Simulation summary

Within HSE06+BSE, CsHgGaF₆ in P312, #149 is found to have a binding energy of the first direct exciton of 2.066 eV, an E_opt (first bright exciton) of 3.791 eV and a BSE refractive index at 589 nm of 1.569.

Na2TlNbO4 in I-42m was studied in HSE06+BSE, where its binding energy of the first direct exciton equals 0.642 eV, its E_opt (first bright exciton) equals 4.073 eV and its BSE refractive index at 589 nm equals 2.174.

K3GaF6 in I4/m (on the lattice of K3AlF6) was studied in HSE06+BSE, where its binding energy of the first direct exciton equals 2.074 eV, its E_opt (first bright exciton) equals 6.952 eV and its BSE refractive index at 589 nm equals 1.477.

Within HSE06+BSE, C₈H₄N₂ in P2₁/c, #14 (at 1 GPa) is found to have a binding energy of the first direct exciton of 1.070 eV, an E_opt (first bright exciton) of 3.077 eV and a BSE refractive index at 589 nm of 1.999.

Within G0W0+BSE, γ-lead tetragermanate is found to have a binding energy of the first direct exciton of 0.827 eV, an E_opt (first bright exciton) of 4.767 eV and a BSE refractive index at 589 nm of 2.046. Experiment gives PbGe4O9 (otjisumeite) a refractive index of 1.943 (single crystal, at 589 nm, greatest principal value).

C₁₀H₁₀Cl₂CdN₆O₂ in P-1, #2 was studied in G0W0+BSE, where its binding energy of the first direct exciton equals 2.372 eV and its BSE refractive index at 589 nm equals 1.754.

SiO₂ (silicon dioxide) in P1, #1 was studied in G0W0+BSE, where its binding energy of the first direct exciton equals 1.739 eV and its BSE refractive index at 589 nm equals 1.407. When SiO2 (quartz, P3121) is measured, the refractive index is 1.54 (rounded). When SiO2 (α-quartz, P3121) is measured, the exciton binding energy is 0.6 eV (single crystal, approximate, absorption edge minus first exciton peak).

Within HSE06+BSE, K₂AuLiTe₂ in C2/m, #12 is found to have a binding energy of the first direct exciton of 0.659 eV.